formula  space group  theory  shear modulus (Hill average) [GPa]  Young's modulus (Hill average) [GPa]  elastic constant C11 [GPa]  elastic constant C12 [GPa]  elastic constant C13 [GPa]  elastic constant C33 [GPa]
LiNaGe₂Cl₆  No. 146  PBEsol  5.16  13.00  17.48  8.98  4.71  12.27